With HSE06, we obtain for monoclinic AlGa₂Sr₂ (No. 12) a density of states within about 0.2 eV of the Fermi level of 0.412 states/eV per atom.
Calculations on a slab cut parallel to the (001) plane of Zn₃Hf₂ (thickness ≈ 8 Å) with PBEsol yield a density of states within about 0.2 eV of the Fermi level of 1.050 states/eV per atom.
With optPBE-vdW, we obtain for tetragonal Ir₅Ti₄Sc(110) (No. 123) (thickness t = 8.3 Å) (remark: doubtful) a density of states within about 0.2 eV of the Fermi level of 0.737 states/eV per atom.
With r2SCAN+SOC, we obtain for the (100) surface of Ca2Ir2In (P4/mbm) (13.7 Å film) a density of states within about 0.2 eV of the Fermi level of 0.506 states/eV per atom.
Calculations on the (100) surface of Hf3CoGe2 (Pnma) (5.3 Å film) with PBEsol yield a density of states within about 0.2 eV of the Fermi level of 0.918 states/eV per atom.
Calculations on orthorhombic CrMo₃C₄(100) (No. 44) (thickness t = 7.1 Å) with PBEsol yield a density of states within about 0.2 eV of the Fermi level of 0.507 states/eV per atom.
Calculations on the (10-10) surface of Ti3Co2Cu (P-3m1) (14.5 Å film) with r2SCAN (remark: doubtful) yield a density of states within about 0.2 eV of the Fermi level of 0.672 states/eV per atom, a spin polarisation near the Fermi level of 18.77 % and a largest spin moment on one atom of 1.533 μB.
Calculations on ScRh3 (Pm-3m) with OFR2 yield a density of states within about 0.2 eV of the Fermi level of 0.894 states/eV per atom and a mean Fermi velocity of 4.042 10⁵ m/s.
With r2SCAN+SOC, we obtain for rhombohedral Ag₆Au₈Pt(101̄1) (No. 148) (thickness t = 11.7 Å) a density of states within about 0.2 eV of the Fermi level of 0.268 states/eV per atom.
Calculations on monoclinic TiTa₃C₃Si(010) (No. 8) (thickness t = 7.6 Å) with HSE06 yield a density of states within about 0.2 eV of the Fermi level of 0.338 states/eV per atom.
With HSE12s, we obtain for a slab cut parallel to the (101̄1) plane of HfB₂ (hafnium diboride) (t ≈ 15 Å, outermost Hf atoms replaced with Zr) a density of states within about 0.2 eV of the Fermi level of 0.145 states/eV per atom.
With HSE06, we obtain for tetragonal PtRh₂Ir(110) (No. 123) (thickness t = 9.6 Å) a density of states within about 0.2 eV of the Fermi level of 0.915 states/eV per atom.
Calculations on trigonal SnAuNiSb(112̄0) (No. 156) (thickness t = 6.2 Å) with PBEsol yield a density of states within about 0.2 eV of the Fermi level of 0.690 states/eV per atom.
Calculations on orthorhombic ZnAg₂Sc(010) (No. 63) (thickness t = 10.2 Å) with SG4 yield a density of states within about 0.2 eV of the Fermi level of 0.526 states/eV per atom.
Calculations on the (11-20) surface of Fe2Co2Ni (R3m) (7.4 Å film) with HSE06 yield a density of states within about 0.2 eV of the Fermi level of 0.224 states/eV per atom, a spin polarisation near the Fermi level of 9.10 % and a largest spin moment on one atom of 3.379 μB.
Calculations on YPd2Sn (P63/mmc) with PBEsol yield a density of states within about 0.2 eV of the Fermi level of 0.488 states/eV per atom, a shear modulus (Hill average) of 46.97 GPa, a Young's modulus (Hill average) of 124.7 GPa, an elastic constant C11 of 203.8 GPa, an elastic constant C12 of 98.93 GPa and an elastic constant C13 of 78.63 GPa.